Calculated properties

DFT-r2SCAN run on trigonal BaPt2O6 (barium platinum oxide) in P-31m finished: Ba phonon band center = 86 1/cm, Pt phonon band center = 194 1/cm, O phonon band center = 445 1/cm
DFT-r2SCAN run on orthorhombic CaRhIn intermetallic in Pnma finished: Ca phonon band center = 159 1/cm, Rh phonon band center = 111 1/cm, In phonon band center = 117 1/cm
DFT-r2SCAN run on orthorhombic Ba2Ge (barium germanide) in Pnma finished: average phonon frequency ⟨ω⟩ = 80 1/cm, Θ_D from the first moment of the phonon DOS = 153 K, widest phononic band gap = 0 1/cm, energy of zero-point lattice vibrations = 14.8 meV per atom, c_v at 298 K = 0.212 J/g·K
DFT-r2SCAN run on rhombohedral Ca3TeO6 in R-3 finished: Ca phonon band center = 239 1/cm, Te phonon band center = 258 1/cm, O phonon band center = 432 1/cm
r²SCAN+rVV10 run on Sr2CaMgSe4 in P2/m finished: Sr phonon band center = 123 1/cm, Ca phonon band center = 185 1/cm, Mg phonon band center = 157 1/cm, Se phonon band center = 127 1/cm
r²SCAN+U run on tetragonal CoAsO4 in I41md finished: Co phonon band center = 361 1/cm, As phonon band center = 305 1/cm, O phonon band center = 544 1/cm
r²SCAN+U run on MnFeTi2O6 in P1 finished: Mn phonon band center = 189 1/cm, Fe phonon band center = 195 1/cm, Ti phonon band center = 320 1/cm, O phonon band center = 430 1/cm
DFT-r2SCAN run on tetragonal CaCu2Ge2 (calcium copper germanide) in I4/mmm finished: Ca phonon band center = 170 1/cm, Cu phonon band center = 138 1/cm, Ge phonon band center = 167 1/cm
DFT-r2SCAN run on monoclinic Zn2Ge2As3P in C2 finished: Zn phonon band center = 153 1/cm, Ge phonon band center = 193 1/cm, As phonon band center = 183 1/cm, P phonon band center = 304 1/cm
DFT-r2SCAN run on spinel CuRh2S4 in Fd-3m finished: Cu phonon band center = 143 1/cm, Rh phonon band center = 168 1/cm, S phonon band center = 292 1/cm
DFT-r2SCAN run on La3BeScS7 in P63 finished: La phonon band center = 102 1/cm, Be phonon band center = 445 1/cm, Sc phonon band center = 231 1/cm, S phonon band center = 226 1/cm
DFT-r2SCAN run on perovskite TbScO3 finished: Tb phonon band center = 130 1/cm, Sc phonon band center = 305 1/cm, O phonon band center = 409 1/cm